Simulation summary

r2SCAN+rVV10 predicts that dichlorodimethylsilane adsorbed on amorphous HfO2 surface bearing 6.7 OH groups per nm² (cell footprint 1.19 nm²) (remark: includes a rearrangement of the surface; one patch of a glass that a learned potential made; the adsorbed molecule has a nearly broken bond) has a minimum Si(molecule)–O(surface) distance of 1.72 angstrom, a minimum Cl(molecule)–Hf(surface) distance of 2.81 angstrom, a minimum Cl(molecule)–H(surface) distance of 2.15 angstrom, a max. Δd/d0 of the molecule's Si-Cl bonds on adsorption of 21 % and a total Bader charge of the adsorbed molecule of 0.07 e.